DFT results

At the r²SCAN+rVV10 level, a freestanding HfO$_{2}$ membrane with (111) faces and 5 cation layers, derived from the monoclinic P21/c polymorph (with 1 HF taken up on each face per 49 Å² cell) (remark: not checked against measurements) shows a ⟨M–O⟩ bond length of 4-coordinated surface O atoms of 2.19 Å, a mean Bader charge of 4-coordinate oxygen at the surface of -1.34 e, a mean bond distance from surface OH to its 2 neighbouring cations of 2.12 Å and a mean Bader charge of surface μ_2-OH of -0.65 e.
According to r²SCAN+rVV10, a t-Hf$_{0.5}$Zr$_{0.5}$O$_{2}$ (110) slab in vacuum (P42/nmc, 6 cation layers) (indexed on a 3.6 × 3.6 × 5.2 Å cell, Hf and Zr in alternate planes, with 2 H2O taken up on each face per 26 Å² cell) (remark: not checked against measurements; it may have no barrier to the lower form; only metastable) has a ⟨M–O⟩ bond length of 4-coordinated surface O atoms of 2.23 Å, a mean Bader charge of 4-coordinate oxygen at the surface of -1.33 e, a mean bond distance from surface OH to its 2 neighbouring cations of 2.22 Å and a mean Bader charge of surface μ_2-OH of -0.68 e.
At the r²SCAN+rVV10 level, a freestanding ZrO$_{2}$ membrane with (001) faces and 6 cation layers, derived from the monoclinic P21/c polymorph (with 1 HCl taken up on each face per 27 Å² cell) (remark: not checked against measurements; sensitive to the arrangement of H) shows a mean bond distance from O to its 4 nearest-neighbor cations at the surface where the vacuum level is lower of 2.21 Å, an average Bader charge of 4-fold cation-coordinated oxygen at the lower-vacuum-level surface of -1.36 e, a mean bond length of OH with 2 nearest-neighbour cations at the face of lower vacuum energy of 2.15 Å and an average Bader charge q(OH) at sites with 2 nearest-neighbour cations on the face of lower vacuum level of -0.68 e.
According to r²SCAN+rVV10, a (210)-cut slab of B1-MgO (Fm-3m) with 26 cationic layers and vacuum on both sides (bare) (remark: not checked against measurements) has a ⟨M–O⟩ bond length of 4-coordinated surface O atoms of 2.06 Å, a mean Bader charge of 4-coordinate oxygen at the surface of -1.66 e, a ⟨M–O⟩ bond length of 5-coordinated surface O atoms of 2.04 Å and a mean Bader charge of 5-coordinate oxygen at the surface of -1.66 e.